DFT results

According to HSE06 + SOC, Cu2ZrTe2Se in C2/m has a lowest principal conductivity over scattering time at 300 K without doping of 7.3e-06 ×10¹⁸ per Ω m s, a lowest principal conductivity over scattering time at 600 K without doping of 0.0065 ×10¹⁸ per Ω m s and a lowest principal conductivity over scattering time at 900 K without doping of 0.076 ×10¹⁸ per Ω m s.
According to r2SCAN+rVV10, ZnIn2SnAs4 in I-42m (at 300 K) has a single-grain lattice thermal conductivity κ_l (a axis, 100 nm grain) of 5.9 W/(m K), a b-axis lattice thermal conductivity of a single 100 nm grain of 5.9 W/(m K) and a κ_L along c in a single 100 nm grain of 5.5 W/(m K).